First-principles data

Mo₂LaTlO₈ (I-4) by HSE06 hybrid DFT -> calculated electronic band gap 3.0 eV
Mg2ZnS3 (I-4m2) by HSE06 hybrid DFT -> calculated electronic band gap 4.0 eV
Ga2SnSe3 (P63mc) by HSE06 hybrid DFT -> calculated electronic band gap 1.4 eV
Y₂BaS₄ (Pnma) by HSE06 hybrid DFT -> calculated electronic band gap 2.7 eV
LiPtO₅As (P-1) by HSE06 hybrid DFT -> calculated electronic band gap 1.8 eV
Ba3Bi3TaO12 (R-3m) by r2SCAN meta-GGA -> calculated electronic band gap 0.0 eV
BAsO₃ (Pna2₁) by r2SCAN meta-GGA -> calculated electronic band gap 5.4 eV
Be₁₅ZnO₁₆ (P-4m2) by HSE06 hybrid DFT -> calculated electronic band gap 4.9 eV
SnNaSb (P6₃mc) by HSE06 hybrid DFT -> calculated electronic band gap 0.3 eV
PtZnAg₂O₄ (P2/c) by HSE06 hybrid DFT -> calculated electronic band gap 2.2 eV
K2BaMo2O8 (R3m) by HSE06 hybrid DFT -> calculated electronic band gap 5.8 eV
NaSH (P4/nmm) by HSE06 hybrid DFT -> calculated electronic band gap 3.7 eV
PbS₅ (P2₁/m) by HSE06 hybrid DFT -> calculated electronic band gap 0.7 eV
V₃Nb₂Si (P6₃/mmc) by r2SCAN meta-GGA -> calculated electronic band gap 0.0 eV
Sn₂TiHfO₆ (R3) by HSE06 hybrid DFT -> calculated electronic band gap 2.8 eV
AgCu3Pd2O6 (Pmna) by HSE06 hybrid DFT -> calculated electronic band gap 1.3 eV
V₄Nb₅O₁₂ (Pmn2₁) by r2SCAN+U -> calculated electronic band gap 1.2 eV
AlSb₃ (P3m1) by HSE06 hybrid DFT -> calculated electronic band gap 0.3 eV
(PH₄)Cl·3HF (R3) by HSE06 hybrid DFT -> calculated electronic band gap 6.9 eV
AgCsSiTe₃ (C2/m) by HSE06 hybrid DFT -> calculated electronic band gap 1.2 eV
Bi₃ScBa₃ (C2/m) by r2SCANh -> calculated electronic band gap 1.4 eV
chalcopyrite AlCuTe₂ by an optimally tuned hybrid with spin-orbit coupling -> calculated electronic band gap 2.1 eV; vs experiment: band gap = 2.06 eV (chalcopyrite, 300 K)
LuS₂ (P2₁/c) by vdW-DF3-opt2 -> calculated electronic band gap 0.3 eV
Y₅Si₂Sb₂ (Cmce) by r2SCAN meta-GGA -> calculated electronic band gap 0.0 eV